Computed values

* dissociative ionization of gaseous Ru(C2H4)(CO)4 to Ru(C2H4)(CO)3⁺ + CO + 2e⁻ by electron impact: r2SCAN-D4//ωB97X-D3(BJ) (remark: not checked against measurements) thermochemical threshold at 0 K 9.03 eV
* gas-phase dissociative ionization e⁻ + ZrCpH3 → ZrH3 + Cp⁺ + 2 e⁻: ωB97M-V//ωB97X-D3(BJ) (remark: not checked against measurements) thermochemical threshold at 0 K 13.00 eV
* the gas-phase dissociative ionization e⁻ + BMe(PH3) → B(PH3) + CH3⁺ + 2 e⁻: PBE0-D3(BJ)//ωB97X-D3(BJ) (remark: not checked against measurements; a ground state's spin is unsure) thermochemical threshold at 0 K 13.89 eV
* gas-phase dissociative electron attachment e⁻ + RhCp(thf) → Rh(thf)⁻ (as loosely held pieces) + Cp, thf: tetrahydrofuran: B2GP-PLYP-D3(BJ)//ωB97X-D3(BJ) (remark: not checked against measurements) thermochemical threshold at 0 K 2.80 eV
* polar dissociation of an isolated RuOI molecule to RuO⁺ and I⁻ by electron impact: B2GP-PLYP-D3(BJ)//ωB97X-D3(BJ) (remark: not checked against measurements; a ground state's spin is unsure) thermochemical threshold at 0 K 8.10 eV
* dissociative electron attachment to gas-phase SiCl3(OH) yielding SiCl2(OH)⁻ + Cl: ωB97M-V//ωB97X-D3(BJ) (remark: not checked against measurements) thermochemical threshold at 0 K 2.18 eV
* gas-phase dissociative ionization e⁻ + BMe2(OSiMe3) → BMe(OSiMe3) + CH3⁺ + 2 e⁻: ωB97M-V//ωB97X-D3(BJ) (remark: not checked against measurements) thermochemical threshold at 0 K 14.12 eV
* the gas-phase ion-pair formation e⁻ + SeMe(NCO) → SeMe⁺ + NCO⁻ + e⁻: ωB97M-V//ωB97X-D3(BJ) (remark: not checked against measurements) thermochemical threshold at 0 K 7.92 eV
* gas-phase ion-pair formation e⁻ + IrMe(CO) → Ir(CO)⁺ + CH3⁻ + e⁻: r2SCAN-D4//ωB97X-D3(BJ) (remark: not checked against measurements; includes a large, rough spin-orbit shift) thermochemical threshold at 0 K 11.22 eV
* gas-phase ion-pair formation e⁻ + Rh(MeCp)(cod) → Rh(cod)⁺ + MeCp⁻ + e⁻, cod: 1,5-cyclooctadiene: r2SCAN-D4//ωB97X-D3(BJ) (remark: not checked against measurements) thermochemical threshold at 0 K 8.24 eV
* the gas-phase dissociative electron attachment e⁻ + Ti(MeCp)I3 → Ti(MeCp)I2 + I⁻: PBE0-D3(BJ)//ωB97X-D3(BJ) (remark: not checked against measurements) thermochemical threshold at 0 K -0.70 eV
* the gas-phase dissociative ionization e⁻ + BClI → BCl + I⁺ + 2 e⁻: PBE0-D3(BJ)//ωB97X-D3(BJ) (remark: not checked against measurements) thermochemical threshold at 0 K 12.59 eV
* SiFClI⁺ + H + 2e⁻ channel in electron ionization of gaseous SiHFClI: r2SCAN-D4//ωB97X-D3(BJ) (remark: not checked against measurements) thermochemical threshold at 0 K 11.58 eV
* the gas-phase dissociative electron attachment e⁻ + ZrHCl2 → ZrCl2 + H⁻: r2SCAN-D4//ωB97X-D3(BJ) (remark: not checked against measurements) thermochemical threshold at 0 K 2.32 eV
* the gas-phase dissociative electron attachment e⁻ + CH2SH → H2CS + H⁻, parent molecule: sulfanylmethyl radical: ωB97M-V//ωB97X-D3(BJ) (remark: not checked against measurements) thermochemical threshold at 0 K 1.12 eV
* polar dissociation of an isolated OsO4 molecule to OsO3⁺ and O⁻ by electron impact: B2GP-PLYP-D3(BJ)//ωB97X-D3(BJ) (remark: not checked against measurements; spin-contaminated) thermochemical threshold at 0 K 14.81 eV
* the gas-phase dissociative electron attachment e⁻ + TiCl3(NHMe) → TiCl2(NHMe)⁻ + Cl: PBE0-D3(BJ)//ωB97X-D3(BJ) (remark: not checked against measurements) thermochemical threshold at 0 K 2.89 eV
* B⁺ + CO + 2e⁻ product channel in the electron ionization of gas-phase B(CO): B2GP-PLYP-D3(BJ)//ωB97X-D3(BJ) (remark: not checked against measurements) thermochemical threshold at 0 K 9.46 eV
* TiI2⁺ + O + 2e⁻ channel in electron ionization of gaseous TiOI2: r2SCAN-D4//ωB97X-D3(BJ) (remark: not checked against measurements) thermochemical threshold at 0 K 14.42 eV
* the gas-phase dissociative ionization e⁻ + SnH2(tBu) → SnH(tBu) + H⁺ + 2 e⁻: B2GP-PLYP-D3(BJ)//ωB97X-D3(BJ) (remark: not checked against measurements) thermochemical threshold at 0 K 15.52 eV
* gas-phase ion-pair formation e⁻ + nPrCHO → nPr⁺ (rearranged) + HCO⁻ + e⁻, parent molecule: butanal: B2GP-PLYP-D3(BJ)//ωB97X-D3(BJ) (remark: not checked against measurements) thermochemical threshold at 0 K 10.42 eV
* gas-phase dissociative electron attachment e⁻ + nacnac → CH3NC(CH3)CHC(CH3)NCH2 + H⁻, parent molecule: the neutral radical of the N,N'-dimethyl-2,4-pentanediiminato ligand: B2GP-PLYP-D3(BJ)//ωB97X-D3(BJ) (remark: not checked against measurements; spin-contaminated) thermochemical threshold at 0 K 1.36 eV
* the gas-phase dissociative electron attachment e⁻ + MoH6 → MoH5⁻ + H: PBE0-D3(BJ)//ωB97X-D3(BJ) (remark: not checked against measurements) thermochemical threshold at 0 K 0.99 eV
* CrCl2⁺ + O + 2e⁻ channel in electron ionization of gaseous CrOCl2: CCSD(T)//ωB97X-D3(BJ) (remark: not checked against measurements; some of this molecule's thresholds have a large triples correction) thermochemical threshold at 0 K 14.66 eV
* gas-phase dissociative electron attachment e⁻ + SnMe2(OH) → SnMe(OH) + CH3⁻: PBE0-D3(BJ)//ωB97X-D3(BJ) (remark: not checked against measurements) thermochemical threshold at 0 K 1.37 eV
* the gas-phase ion-pair formation e⁻ + Ir(CO)(CNMe) → Ir(CO)⁺ + CNMe⁻ (as loosely held pieces) + e⁻, CNMe: methyl isocyanide: r2SCAN-D4//ωB97X-D3(BJ) (remark: not checked against measurements) thermochemical threshold at 0 K 11.34 eV
* gas-phase dissociative ionization e⁻ + EtCHO → C2H5 + HCO⁺ + 2 e⁻, parent molecule: propanal: B2GP-PLYP-D3(BJ)//ωB97X-D3(BJ) (remark: this method's mean absolute error is over its lab check's limit) thermochemical threshold at 0 K 11.62 eV
* the gas-phase dissociative ionization e⁻ + MoH2F3 → MoHF3 + H⁺ + 2 e⁻: B2GP-PLYP-D3(BJ)//ωB97X-D3(BJ) (remark: not checked against measurements) thermochemical threshold at 0 K 15.24 eV
* the gas-phase dissociative ionization e⁻ + SiMe2(nBu) → SiMe2 + nBu⁺ (rearranged) + 2 e⁻: CCSD(T)//ωB97X-D3(BJ) (remark: not checked against measurements) thermochemical threshold at 0 K 9.66 eV
* electron-attachment-induced cleavage of vapor-phase PtF4 into neutral PtF3 and the atomic fluorine anion: B2GP-PLYP-D3(BJ)//ωB97X-D3(BJ) (remark: not checked against measurements) thermochemical threshold at 0 K -0.38 eV
* polar dissociation of an isolated MoBr(CO)2 molecule to Mo(CO)2⁺ and Br⁻ by electron impact: CCSD(T)//ωB97X-D3(BJ) (remark: not checked against measurements; a ground state's spin is unsure) thermochemical threshold at 0 K 7.27 eV
* gas-phase dissociative ionization e⁻ + BH2(tBu) → BH2 + tBu⁺ + 2 e⁻: PBE0-D3(BJ)//ωB97X-D3(BJ) (remark: not checked against measurements) thermochemical threshold at 0 K 10.63 eV